DFT results

Mo₄N₃ (#44) by anisotropic Eliashberg theory in r2SCAN → Tc (anisotropic Eliashberg, r2SCAN, any SOC correction included) 11.4 K
Al₂Mg₂Se₄S(0001) (#156) by r2SCAN+rVV10 → γ_surf 0.12 J/m2